Computed values

crystal & symmetry & case & functional & remark & result \\
\hline
Rb$_{4}$Mg$_{2}$SnSi & Amm2 & - & PET-OMat-S (machine-learned potential) & - & G$_{Hill}$ 5.90 GPa; VRH-averaged elastic modulus E 15.19 GPa; Poisson's ratio (Hill) 0.287; longitudinal acoustic velocity (polycrystalline average) 2.704 km s⁻¹; aggregate shear-wave velocity V$_{S}$ 1.479 km s⁻¹; θ$_{D}$ from the mean sound velocity 142.0 K \\
AgCu$_{2}$PTe$_{4}$ & I-42m & - & N12 & - & G$_{Hill}$ 20.45 GPa; VRH-averaged elastic modulus E 54.35 GPa; C$_{11}$ 71.64 GPa; C$_{12}$ 45.24 GPa; C$_{13}$ 44.71 GPa; C$_{33}$ 64.35 GPa \\
V$_{2}$Co$_{3}$Pd & C2 & - & PET-OMat-S (machine-learned potential) & - & G$_{Hill}$ 56.76 GPa; VRH-averaged elastic modulus E 154.0 GPa; Poisson's ratio (Hill) 0.356; longitudinal acoustic velocity (polycrystalline average) 5.401 km s⁻¹; aggregate shear-wave velocity V$_{S}$ 2.551 km s⁻¹; θ$_{D}$ from the mean sound velocity 371.1 K \\
HgO & P3221 & - & r2SCAN+rVV10 & - & G$_{Hill}$ 17.27 GPa; VRH-averaged elastic modulus E 46.30 GPa; C$_{11}$ 70.07 GPa; C$_{12}$ 32.26 GPa; C$_{13}$ 38.18 GPa; C$_{33}$ 79.36 GPa \\
GaAlBSb$_{3}$ & Cm & - & r²SCAN & - & G$_{Hill}$ 43.38 GPa; VRH-averaged elastic modulus E 106.5 GPa; Poisson's ratio (Hill) 0.228; empirically estimated Vickers hardness 6.551 GPa; longitudinal acoustic velocity (polycrystalline average) 4.863 km s⁻¹ \\
Pd$_{2}$Ge$_{3}$ & P6$_{3}$/mmc & - & PET-OMAD-S (machine-learned potential) & - & G$_{Hill}$ 19.98 GPa; VRH-averaged elastic modulus E 56.72 GPa; C$_{11}$ 131.9 GPa; C$_{12}$ 114.6 GPa; C$_{13}$ 95.29 GPa; C$_{33}$ 188.6 GPa \\
Y$_{4}$Pd$_{2}$ZnGa & R-3m & - & PET-OMat-S (machine-learned potential) & - & G$_{Hill}$ 21.85 GPa; VRH-averaged elastic modulus E 59.56 GPa; C$_{11}$ 106.2 GPa; C$_{12}$ 58.33 GPa; C$_{13}$ 55.07 GPa; C$_{33}$ 104.2 GPa \\
Rh$_{8}$Al$_{5}$Ga$_{3}$ & R3 & - & PET-OMAD-S+D3(BJ) (machine-learned potential) & - & G$_{Hill}$ 68.37 GPa; VRH-averaged elastic modulus E 183.9 GPa; E$_{rel}$ (reference: P1 ordering, 58% unlike pairs) -0.882 meV per atom; Poisson's ratio (Hill) 0.345; longitudinal acoustic velocity (polycrystalline average) 5.619 km s⁻¹; aggregate shear-wave velocity V$_{S}$ 2.732 km s⁻¹ \\
CoPt2PdSi4 & Pm & - & PET-OMat-S (machine-learned potential) & - & G$_{Hill}$ 68.46 GPa; VRH-averaged elastic modulus E 181.2 GPa; Poisson's ratio (Hill) 0.323; longitudinal acoustic velocity (polycrystalline average) 5.202 km s⁻¹; aggregate shear-wave velocity V$_{S}$ 2.659 km s⁻¹; θ$_{D}$ from the mean sound velocity 365.2 K \\
Au2InSb & P4/mmm & - & SevenNet-l3i5 (machine-learned potential) & - & G$_{Hill}$ 10.16 GPa; VRH-averaged elastic modulus E 29.14 GPa; C$_{11}$ 88.07 GPa; C$_{12}$ 78.17 GPa; C$_{13}$ 57.47 GPa; C$_{33}$ 101.3 GPa \\
Ni$_{7}$Cu$_{2}$ & C2/m & - & MACE-MPA-0 (machine-learned potential) & - & G$_{Hill}$ 81.60 GPa; VRH-averaged elastic modulus E 213.1 GPa; Poisson's ratio (Hill) 0.306; longitudinal acoustic velocity (polycrystalline average) 5.722 km s⁻¹; aggregate shear-wave velocity V$_{S}$ 3.027 km s⁻¹; θ$_{D}$ from the mean sound velocity 451.0 K \\
HfTa$_{2}$SiC$_{4}$ & P3m1 & - & PET-OMAD-S (machine-learned potential) & - & G$_{Hill}$ 62.33 GPa; VRH-averaged elastic modulus E 168.6 GPa; C$_{11}$ 290.7 GPa; C$_{12}$ 120.1 GPa; C$_{13}$ 156.8 GPa; C$_{33}$ 268.8 GPa \\
argyrodite Li$_{6}$PO$_{5}$Br & - & - & SG4 & - & G$_{Hill}$ 33.84 GPa; VRH-averaged elastic modulus E 85.75 GPa; C$_{11}$ 102.5 GPa; C$_{12}$ 40.70 GPa; C$_{44}$ 35.97 GPa \\
Y$_{2}$Os$_{2}$CGe$_{2}$ & C2/m & - & MACE-MPA-0 (machine-learned potential) & - & G$_{Hill}$ 55.32 GPa; VRH-averaged elastic modulus E 142.9 GPa; Poisson's ratio (Hill) 0.291; longitudinal acoustic velocity (polycrystalline average) 4.427 km s⁻¹; aggregate shear-wave velocity V$_{S}$ 2.401 km s⁻¹; θ$_{D}$ from the mean sound velocity 306.1 K \\
K$_{2}$TeAt$_{6}$ & I4/m & - & PET-MAD-S 1.6 (machine-learned potential) & - & G$_{Hill}$ 3.41 GPa; VRH-averaged elastic modulus E 9.04 GPa; C$_{11}$ 17.72 GPa; C$_{12}$ 2.03 GPa; C$_{13}$ 6.07 GPa; C$_{33}$ 14.52 GPa \\
ZnSc$_{2}$GeN$_{4}$ & I-42m & - & PET-OMat-S (machine-learned potential) & - & G$_{Hill}$ 53.13 GPa; VRH-averaged elastic modulus E 141.4 GPa; C$_{11}$ 183.9 GPa; C$_{12}$ 119.1 GPa; C$_{13}$ 112.3 GPa; C$_{33}$ 195.2 GPa \\
Ni$_{7}$Zn & Fm-3m & - & MACE-MPA-0 (machine-learned potential) & - & G$_{Hill}$ 81.79 GPa; VRH-averaged elastic modulus E 214.4 GPa; C$_{11}$ 249.1 GPa; C$_{12}$ 158.7 GPa; C$_{44}$ 121.6 GPa; Poisson's ratio (Hill) 0.311 \\
Ta$_{4}$Fe$_{5}$Ge & P4/mmm & - & MACE-MPA-0 (machine-learned potential) & - & G$_{Hill}$ 67.17 GPa; VRH-averaged elastic modulus E 179.8 GPa; C$_{11}$ 243.3 GPa; C$_{12}$ 138.5 GPa; C$_{13}$ 156.9 GPa; C$_{33}$ 289.4 GPa \\
SrPbCuO$_{2}$F$_{2}$ & Cmcm & - & SevenNet-0 (machine-learned potential) & - & G$_{Hill}$ 33.64 GPa; VRH-averaged elastic modulus E 88.78 GPa; Poisson's ratio (Hill) 0.320; longitudinal acoustic velocity (polycrystalline average) 4.359 km s⁻¹; aggregate shear-wave velocity V$_{S}$ 2.244 km s⁻¹; θ$_{D}$ from the mean sound velocity 301.9 K \\
PdSiSe & Pca2$_{1}$ & fixed PdSiS cell & GGA-PBEsol & - & G$_{Hill}$ 70.30 GPa; VRH-averaged elastic modulus E 187.7 GPa; Poisson's ratio (Hill) 0.335; longitudinal acoustic velocity (polycrystalline average) 6.189 km s⁻¹; aggregate shear-wave velocity V$_{S}$ 3.082 km s⁻¹ \\
Ba$_{2}$BiPO$_{6}$ & Fm-3m & - & MACE-MPA-0 (machine-learned potential) & - & G$_{Hill}$ 57.22 GPa; VRH-averaged elastic modulus E 149.7 GPa; Poisson's ratio (Hill) 0.308; longitudinal acoustic velocity (polycrystalline average) 5.351 km s⁻¹; aggregate shear-wave velocity V$_{S}$ 2.817 km s⁻¹; θ$_{D}$ from the mean sound velocity 388.5 K \\
GaCoF$_{6}$ & R-3 & - & PET-OMat-S (machine-learned potential) & - & G$_{Hill}$ 34.33 GPa; VRH-averaged elastic modulus E 76.93 GPa; C$_{11}$ 70.22 GPa; C$_{12}$ -12.57 GPa; C$_{13}$ 32.20 GPa; C$_{33}$ 106.2 GPa \\
BaEr$_{2}$MnO$_{5}$ & Immm & - & PET-OMat-S (machine-learned potential) & - & G$_{Hill}$ 61.82 GPa; VRH-averaged elastic modulus E 157.3 GPa; Poisson's ratio (Hill) 0.272; longitudinal acoustic velocity (polycrystalline average) 5.048 km s⁻¹; aggregate shear-wave velocity V$_{S}$ 2.823 km s⁻¹; θ$_{D}$ from the mean sound velocity 384.3 K \\
Hf2VRu & P4/mmm & - & MACE-MPA-0 (machine-learned potential) & not the ground state & G$_{Hill}$ 64.41 GPa; VRH-averaged elastic modulus E 168.2 GPa; C$_{11}$ 254.3 GPa; C$_{12}$ 83.27 GPa; C$_{13}$ 91.93 GPa; C$_{33}$ 257.2 GPa \\
HfNb$_{3}$N$_{4}$ & C2/m & - & PET-MAD-S 1.6 (machine-learned potential) & - & G$_{Hill}$ 187.2 GPa; VRH-averaged elastic modulus E 457.4 GPa; Poisson's ratio (Hill) 0.222; longitudinal acoustic velocity (polycrystalline average) 7.411 km s⁻¹; aggregate shear-wave velocity V$_{S}$ 4.431 km s⁻¹; θ$_{D}$ from the mean sound velocity 653.0 K \\
Mg$_{2}$Zn$_{2}$S$_{2}$TeSe & Pm & - & PET-OMat-S (machine-learned potential) & - & G$_{Hill}$ 20.31 GPa; VRH-averaged elastic modulus E 53.72 GPa; Poisson's ratio (Hill) 0.322; longitudinal acoustic velocity (polycrystalline average) 4.543 km s⁻¹; aggregate shear-wave velocity V$_{S}$ 2.326 km s⁻¹; θ$_{D}$ from the mean sound velocity 265.7 K \\
Ag$_{8}$Zr & I4/mmm & - & SevenNet-l3i5 (machine-learned potential) & - & G$_{Hill}$ 24.28 GPa; VRH-averaged elastic modulus E 66.86 GPa; C$_{11}$ 126.2 GPa; C$_{12}$ 62.28 GPa; C$_{13}$ 82.22 GPa; C$_{33}$ 110.3 GPa \\
Sc2PdGa2 & P4/mbm & - & SevenNet-l3i5 (machine-learned potential) & - & G$_{Hill}$ 27.89 GPa; VRH-averaged elastic modulus E 76.16 GPa; C$_{11}$ 117.5 GPa; C$_{12}$ 102.3 GPa; C$_{13}$ 71.83 GPa; C$_{33}$ 123.8 GPa \\
Rb2PdS2 & Cmc21 & - & GGA-PBEsol & - & G$_{Hill}$ 12.08 GPa; VRH-averaged elastic modulus E 32.48 GPa; Poisson's ratio (Hill) 0.344; longitudinal acoustic velocity (polycrystalline average) 3.447 km s⁻¹; aggregate shear-wave velocity V$_{S}$ 1.680 km s⁻¹ \\
Y$_{2}$CoNi$_{4}$Sn$_{3}$ & P-4m2 & - & PET-OMat-S (machine-learned potential) & - & G$_{Hill}$ 13.70 GPa; VRH-averaged elastic modulus E 39.32 GPa; C$_{11}$ 111.3 GPa; C$_{12}$ 84.44 GPa; C$_{13}$ 105.9 GPa; C$_{33}$ 137.4 GPa \\
LiHgPS4 & I-4 & - & PET-MAD-S 1.6+D3(BJ) (machine-learned potential) & - & G$_{Hill}$ 10.69 GPa; VRH-averaged elastic modulus E 28.61 GPa; C$_{11}$ 37.15 GPa; C$_{12}$ 20.35 GPa; C$_{13}$ 28.28 GPa; C$_{33}$ 42.87 GPa \\
TiHgS$_{2}$ & R-3m & - & PET-OMAD-S (machine-learned potential) & - & G$_{Hill}$ 13.50 GPa; VRH-averaged elastic modulus E 36.05 GPa; C$_{11}$ 93.67 GPa; C$_{12}$ 27.47 GPa; C$_{13}$ 15.23 GPa; C$_{33}$ 47.48 GPa \\